First-principles data

L10 MnPd
functional: r²SCAN
minimum matching area on Si(111) within 2% lattice mismatch: 77 Å²
misfit strain for the best simple lattice match to Si(111): 6.2 %